Computed values

## ZnO (P63mc) with Se on 1.39% of the O sites (5.9×10²⁰ cm⁻³), periodic array of neutral dopants, at the undoped r2SCAN lattice, no spin-orbit coupling
r²SCAN results
remark: the same calculation in HSE06 missed its lab check; other states lie between the host-like edges
calculated dopant-induced band-gap change ΔE_g between host-derived band edges: 0.010 eV

## β-Si3N4(0001) with 6.0 NH2 and 6.0 NH per nm², reaction N-H* + N-SiH3* → (N)2SiH2* + H2 (later ligand exchange; following N-H* + SiH3(NiPr2) → N-SiH3* + HNiPr2; the grafted Si is bonded to one NH of the surface), 1.50 nm² cell
ωB97M-V//r2SCAN+rVV10 with a CCSD(T) cluster correction results
remark: r2SCAN+rVV10 missed its lab check on barriers
activation energy: 2.33 eV
reverse barrier from the adsorbed products: 2.41 eV

## the gas-phase reaction TiCl(OH)3 → TiCl(OH)2 + OH
r2SCAN-D4//PBE0-D3(BJ) results
remark: not checked against measurements
BDE_298: 451.8 kJ/mol

## Al occupying Sc sites at the coincidence-lattice interface of Al3Sc(111) against Ta-terminated TaN(0001) (WC structure), antisite coverage of 1 per 0.87 nm², lattice matching 1:4 (surface cells), θ = 0°, ε(TaN) = -1.6%, -1.6%
r²SCAN results
remark: not checked against measurements; an idealized interface, with no sites tried inside the TaN; the host has moments that may be an artifact; the conductor would break within itself first
E_seg^FS, antisite from bulk Al3Sc to the Al3Sc fracture surface (negative = binding): -0.88 eV

## a-C:H with 36 at.% H (modeled as C96H54), one CO molecule, bottleneck of one simulation box, all-C ring of size 17, nearest atom of the unperturbed glass 1.63 Å from the center, minimum guest–host separation r(O···H) = 2.03 Å
rev-vdW-DF2 on r2SCAN+rVV10 geometries results
remark: not checked against measurements; the glass is a bond-switching model; for the intact gas, which may also react with the glass
E_a for permeation (highest transition state on the easiest route through the glass vs. the free gas): 1.73 eV
E_TS − E_min for diffusion (TS: highest point of the easiest path through the glass, min: lowest-energy site): 1.86 eV

## amorphous SiO2 (4.1 OH/nm²), etch step (*O)SiF3 + HCl(g) → *OH + SiClF3(g) (HCl breaking the last Si-O back bond; once the site has reacted with 1 HF), starting geometry around one Si atom: Si-F bonds of 1.56, 1.57 and 1.57 Å, Si-O bond of 1.59 Å, in a cell of 1.45 nm²
transition-state theory on ωB97M-V//r2SCAN+rVV10 results
remark: r2SCAN+rVV10 missed its lab check on barriers; one patch of a glass that a learned potential made; one site of one small amorphous model; the surface is metastable, as it has a lower form
log10 r (r in s⁻¹ per free site) from the gas phase at 1 Torr, 25 °C: -17.1
log10 r (r in s⁻¹ per free site) from the gas phase at 1 Torr, 250 °C: -8.9
log10 r (r in s⁻¹ per free site) from the gas phase at 1 Torr, 600 °C: -4.5
lg(k/s⁻¹) at 25 °C, reactant already adsorbed: -11.1
lg(k/s⁻¹) at 250 °C, reactant already adsorbed: -1.3

## 2×1-reconstructed (100) face of silicon with one hydrogen atom chemisorbed on every dimer atom, band of the Si-H stretch of SiH bonded to three Si (2 modes per cell) at the reacting site after the step Si-H* + Hf(NEtMe)4 → Si-Hf(NEtMe)3* + HNEtMe, lateral cell size 1.2 nm²
r2SCAN+rVV10 results
remark: the product may have lower forms
harmonic wavenumber of the lowest mode in the band: 2130 cm^-1
max. harmonic freq. in the band: 2139 cm^-1

## wurtzite Al0.67Sc0.33N doped with 16.7% B on the cation sites, (0001)-oriented film at +1% biaxial strain, single Al24Sc16B8N48 special quasirandom structure
r²SCAN results
remark: the same calculation in r2SCAN+rVV10 missed its lab check
high-frequency relative permittivity ε_∞ perpendicular to c: 5.26
ion-clamped dielectric constant parallel to c: 5.38

## free-standing Hf0.5Zr0.5O2 slab (parent phase: monoclinic P21/c, orientation: (-101), cation layers: 8), alternating Hf/Zr layers, coverage of 4 H2O per 35 Å² surface cell on each side
PBEsol on r2SCAN+rVV10 geometries results
remark: not checked against measurements
formation energy relative to monoclinic P21/c bulk and gas-phase H2O at 0 K: -193.8 meV per cation

## reduced-density amorphous InGaZnO4 (ρ = 5.24 g cm⁻³), H atom (neighbours Zn at 1.74 Å (which has 3 O), In at 1.94 Å (3 O); nearest O at 3.05 and 3.08 Å) at an O vacancy holding one H (charge 0; as H on metal; the missing O was bonded to 2 In and 2 Zn; nearest metals In at 1.8 Å, In at 2.2 Å, Zn at 2.3 Å, Zn at 2.5 Å and Ga at 4.0 Å)
LAK on r2SCAN geometries results
remark: a learned potential made the glass; this form is never the stable one in HSE06
spin-up minus spin-down s-electron count in the atomic PAW sphere: 0.037 electrons

## Rh(CH2CHCH2)2 adsorbed on CO-precovered Rh(111) with 5.7 CO per nm², simulation cell of 1.57 nm² in the surface plane
rev-vdW-DF2 results
shortest bond between an Rh atom of the adsorbate and an Rh atom of the surface: 2.47 angstrom
d(C_ads–Rh_surf), shortest: 2.13 angstrom
longest intra-adsorbate Rh-C bond length: 2.22 angstrom
largest C-C bond length inside the adsorbate: 1.47 angstrom

## amorphous In-Zn oxide (In:Zn = 1:2), Zn atom (bonded to 4 O; 3.45 Å from the defect) at interstitial H (charge +1; as a hydroxyl; nearest metals Zn at 2.4 Å, Zn at 2.6 Å, Zn at 2.6 Å, In at 2.7 Å and In at 2.8 Å)
HSE06 on r2SCAN geometries results
remark: such values missed their lab check; a learned potential made the glass
⁶⁷Zn quadrupolar coupling constant C_Q: 22.6 MHz

## gaseous triisopropylaluminium (Al(iPr)3), Al atom (bonded to 3 C), isolated molecular species
r2SCAN on r2SCAN+rVV10 geometries results
Bader atomic charge q(Al) in the electronic ground state: 2.20 e
Bader charge on Al in the core-hole state, including the charge of the hole: 2.14 e

## CsCl-type NiAl(110) / C11b WSi2(110) junction, listed bottom to top, common cell with 8:5 surface unit cells, peak strain 1.6%, successive crystals' close-packed directions rotated 24°
GGA-PBEsol results
remark: the same calculation in r2SCAN missed its lab check; an idealized interface
work of adhesion between NiAl (bottom) and WSi2 (top): 3.32 J/m2

## gas-phase dissociation ZnMe(NiPr2)⁺ → ZnMe + NiPr2⁺ (rearranged)
ωB97M-V//ωB97X-D3(BJ) results
remark: not checked against measurements
dissociation energy (T = 0 K): 1.16 eV

## Ni2Ta9S6 (space group P-62m), r2SCAN structure
r2SCAN+SOC + Boltzmann transport with a constant mean free path results
remark: the same calculation in r2SCAN missed its lab check; so anisotropic that a polycrystal's value can lie far from the mean
n_H(295 K) from the magnitude of the mean Hall coefficient: 0.236 ×10²² cm⁻³
Hall-effect mobility at 295 K per nm of carrier mean free path: 4.82 cm2/V·s

## Br⁻ formation from gaseous WOBr3 by electron-induced ion-pair dissociation, leaving WOBr2⁺
B2GP-PLYP-D3(BJ)//ωB97X-D3(BJ) results
remark: not checked against measurements
thermodynamic threshold (T = 0 K): 8.45 eV

## chlorinated monoclinic HfO2(-111), with 9.2 Cl per nm², reaction Hf* + 4 Cl* → Hf vacancy + HfCl4(g) at a top Hf atom (originally bonded to 4 O and 3 Cl), 1.31 nm² cell
r2SCAN+rVV10 results
remark: not checked against measurements; includes the strain of a crowded layer; may include a rearrangement of the surface
etch product desorption energy: 1.51 eV

## gas-phase dissociation InMeEt⁺ → InEt⁺ + CH3
ωB97M-V//ωB97X-D3(BJ) results
remark: not checked against measurements
dissociation energy (T = 0 K): 2.39 eV

## solid CoCl2 (space group R-3m), etch reaction CoCl2(s) + THF(g) → CoCl2(THF)(g)
r2SCAN+rVV10 results
ΔE_overall per atom removed: 1.25 eV

## Hf2Au (space group I4/mmm), r2SCAN structure
r2SCAN+SOC results
ρλ along the a axis at constant λ: 19.3 ×10⁻¹⁶ Ω m²
(ρ₀λ)_c, constant mean free path: 32.5 ×10⁻¹⁶ Ω m²
ρ×λ figure of merit (constant mean free path, from the isotropic average of the conductivity tensor): 22.3 ×10⁻¹⁶ Ω m²

## formation of the TaO(OH)2⁺/OH⁻ ion pair in electron collisions with free TaO(OH)3 molecules
B2GP-PLYP-D3(BJ)//ωB97X-D3(BJ) results
remark: not checked against measurements
thermodynamic threshold (T = 0 K): 11.48 eV

## Cu(111) (clean surface), (tert-butyl)(dimethylamino)dimethylsilane adsorbed, surface cell area 0.88 nm², p = 10 Pa
transition-state theory on optB88-vdW//r2SCAN+rVV10 results
remark: not checked against measurements
common logarithm of the fraction of sites occupied by the intact molecule at equilibrium at 250 °C, disregarding reactions: -5.2

## polar orthorhombic (Pca21) Hf0.5Zr0.5O2 with Gd on 6.25% of the cation sites and compensating vacancies on 1.56% of the O sites, (001) film at -2% biaxial strain, one quasi-random Hf15Zr15Gd2O63 cell, uniform polarization reversal with the polar and spacer layers swapping roles
r²SCAN results
remark: not checked against measurements
ΔE_sw (switching barrier): 53.4 meV per formula unit
reaction energy of polarization switching, E_final − E_initial, without dopant rearrangement: 25.3 meV per formula unit
P_s along c (ΔP/2): 53.0 μC/cm2

## sublimation 1/3 Cu3(C5H4F3N2)3(s) → CuC5F3H4N2(g) (C5H4F3N2 has SMILES Cc1cc(C(F)(F)F)n[n-]1), molecular crystal, space group Cc, 2 formula units per primitive cell
r2SCAN+rVV10//rev-vdW-DF2 results
remark: the same calculation in rev-vdW-DF2 missed its lab check on differences between like compounds
static sublimation energy without vibrational contributions: 357.1 kJ/mol
sublimation enthalpy at 298 K, estimated as the static lattice energy magnitude minus 2RT: 352.2 kJ/mol

## gas-phase reaction HfCpCl3 + SiH3OSiOSiH3 → Hf(SiCl(OSiH3)2)CpCl2, second reactant: a molecular model of a twofold Si, which is a silylene; surface modeled: silica
ωB97M-V//ωB97X-D3(BJ) results
remark: another of the model's groups binds in the highest saddle, which may lie too low
Eckart-barrier tunneling enhancement factor at the highest saddle point at 100 °C: 1
Eckart-barrier tunneling enhancement factor at the highest saddle point at 200 °C: 1
Eckart-barrier tunneling enhancement factor at the highest saddle point at 300 °C: 1
Eckart-barrier tunneling enhancement factor at the highest saddle point at 400 °C: 1

## AlH2(Me-amd) adsorbed on the Ru(0001) surface, Me-amd: N,N'-dimethylacetamidinate
detailed balance with unit sticking on r2SCAN+rVV10//rev-vdW-DF2 results
remark: the same calculation in rev-vdW-DF2 missed its lab check on binding energies; some starts fell apart, so it may be short-lived
log10 k_des (s⁻¹) at 200 °C: -25.4
log10 k_des (s⁻¹) at 300 °C: -18.0
log10 k_des (s⁻¹) at 400 °C: -12.8

## perovskite SrTiO3, (111) film at -0.5% biaxial strain, space group P-1
DFT-LDA results
remark: not checked against measurements
strain energy with respect to the stress-free structure: 3.3 meV per formula unit
average in-plane stress (tensile positive): -1.8 GPa

## single O atom inserted into amorphous Ti35Si22N43, mean over cells, at the highest saddle of the easiest endless path
r²SCAN results
remark: a learned potential made the glass
distance from O to the nearest host atom: 1.79 Å
coordination number of O: 3.3

## bare α-Al2O3(0001), Si atom (bonded to 2 H and 2 N, and to O of the surface) of intact adsorbed SiH2(NEt2)2, coverage 0.73 per nm²
PBEsol ΔSCF on r2SCAN+rVV10 geometries results
remark: its lab check passed, but had no case like this; partly dissociated, with a bond stretched by over 18%
binding energy E_b of the silicon 2p3/2 level with respect to the vacuum level of the surface without adsorbates (calibrated to one measured line): 106.38 eV

## gaseous MnCl(CO)3, name: tricarbonylchloromanganese
ωB97M-V without VV10//ωB97X-D3(BJ) results
electric dipole moment: 1.80 D

## wurtzite Al0.75Sc0.25N doped with 12.5% Lu on the cation sites, unstressed single-domain crystal, disorder represented by a single Al30Sc12Lu6N48 quasirandom cell
r2SCAN+rVV10 results
remark: this method missed its lab check
piezoelectric modulus d33: 25.9 pm/V
piezoelectric modulus d31: -9.5 pm/V
piezoelectric modulus d15: -2.3 pm/V
clamped-film piezoelectric coefficient d33,f along c: 13.24 pm/V